First-principles data

r2SCAN gives Ba2Pt3CuZn4 (P-4m2, #115) a real part of the dielectric constant at a wavelength of 633 nm of -6.8 and an ε2 at 633 nm of 14.

r2SCAN gives Mg14ZnBi (Amm2, #38) a real part of the dielectric constant at a wavelength of 633 nm of -31 and an ε2 at 633 nm of 16.

r2SCAN predicts that Ni6CuZn (P-6m2, #187) has a real part of the dielectric constant at a wavelength of 633 nm of -12 and an ε2 at 633 nm of 19.

r2SCAN gives La2Pd4Si3P (P4mm, #99) a real part of the dielectric constant at a wavelength of 633 nm of 0.27 and an ε2 at 633 nm of 11.

r2SCAN gives Ca3YPd4 (P4/mmm) a real part of the dielectric constant at a wavelength of 633 nm of -10 and an ε2 at 633 nm of 8.0.

r2SCAN+rVV10 gives NbW2MoS8 (Pmm2) a real part of the dielectric constant at a wavelength of 633 nm of 13 and an ε2 at 633 nm of 3.1.

r2SCAN predicts that Hf3VFe4 (P4/mmm, #123) has a real part of the dielectric constant at a wavelength of 633 nm of 3.5 and an ε2 at 633 nm of 21.

r2SCAN predicts that Pd8Al2Se (P4/mmm) has a real part of the dielectric constant at a wavelength of 633 nm of -11 and an ε2 at 633 nm of 24.

r2SCAN gives Ta4Nb3Pt (P4/mmm, #123) a real part of the dielectric constant at a wavelength of 633 nm of -5.6 and an ε2 at 633 nm of 27.

r2SCAN gives ScMgB (R-3m, #166) a real part of the dielectric constant at a wavelength of 633 nm of -6.4 and an ε2 at 633 nm of 16.

r2SCAN+rVV10 predicts that La2NF2 (P-3m1) has a real part of the dielectric constant at a wavelength of 633 nm of 1.0 and an ε2 at 633 nm of 2.3.

r2SCAN gives MgRhCuZn (F-43m, #216) a real part of the dielectric constant at a wavelength of 633 nm of -8.9 and an ε2 at 633 nm of 12.

r2SCAN predicts that CaCuSn2 (Cmcm, #63) has a real part of the dielectric constant at a wavelength of 633 nm of 2.8 and an ε2 at 633 nm of 18.

r2SCAN gives Nb5Al2C3 (R-3m, #166) a real part of the dielectric constant at a wavelength of 633 nm of 4.7 and an ε2 at 633 nm of 26.

r2SCAN gives Y6MgRu5 (Immm, #71) a real part of the dielectric constant at a wavelength of 633 nm of -3.6 and an ε2 at 633 nm of 14.

r2SCAN predicts that Ti4NiN2 (Cmcm) has a real part of the dielectric constant at a wavelength of 633 nm of 1.7 and an ε2 at 633 nm of 20.

r2SCAN gives Zr2NbGa (P4/mmm, #123) a real part of the dielectric constant at a wavelength of 633 nm of 1.2 and an ε2 at 633 nm of 22.

r2SCAN predicts that Pd15ZnBi4 (P4/mmm, #123) has a real part of the dielectric constant at a wavelength of 633 nm of -6.4 and an ε2 at 633 nm of 40.

r2SCAN predicts that Y5NiRh4 (P4/mmm, #123) has a real part of the dielectric constant at a wavelength of 633 nm of -4.4 and an ε2 at 633 nm of 9.0.

r2SCAN gives LaNiIrGe2 (P4/nmm, #129) a real part of the dielectric constant at a wavelength of 633 nm of 4.0 and an ε2 at 633 nm of 19.

r2SCAN gives GdSnGe (Cmcm, #63) a real part of the dielectric constant at a wavelength of 633 nm of -1.0 and an ε2 at 633 nm of 16.

r2SCAN predicts that Ti3AsN2 (P63/mmc, #194) has a real part of the dielectric constant at a wavelength of 633 nm of -12 and an ε2 at 633 nm of 18.

r2SCAN gives Co2NiRh (I4/mmm, #139) a real part of the dielectric constant at a wavelength of 633 nm of -11 and an ε2 at 633 nm of 25.

r2SCAN predicts that Y4PNS2 (P2/m, #10) has a real part of the dielectric constant at a wavelength of 633 nm of -0.19 and an ε2 at 633 nm of 3.1.

r2SCAN gives HfZrMnCo (F-43m, #216) a real part of the dielectric constant at a wavelength of 633 nm of 5.2 and an ε2 at 633 nm of 20.

r2SCAN gives Ni3Al2Si (Cmmm, #65) a real part of the dielectric constant at a wavelength of 633 nm of 0.44 and an ε2 at 633 nm of 16.

r2SCAN gives ScRh4 (I4/m, #87) a real part of the dielectric constant at a wavelength of 633 nm of -14 and an ε2 at 633 nm of 40.

r2SCAN gives CuTaS2 (P63/mmc, #194) a real part of the dielectric constant at a wavelength of 633 nm of 13 and an ε2 at 633 nm of 13.

r2SCAN predicts that LaHf2Rh2 (I4/mmm, #139) has a real part of the dielectric constant at a wavelength of 633 nm of 0.44 and an ε2 at 633 nm of 21.

r2SCAN gives DyMg2Cu9 (P63/mmc, #194) a real part of the dielectric constant at a wavelength of 633 nm of -14 and an ε2 at 633 nm of 8.4.

r2SCAN gives Ca2Pd2AgIn5 (P4/mbm, #127) a real part of the dielectric constant at a wavelength of 633 nm of -14 and an ε2 at 633 nm of 15.

r2SCAN gives Sr5MgGa4 (P4/mmm) a real part of the dielectric constant at a wavelength of 633 nm of -8.1 and an ε2 at 633 nm of 11.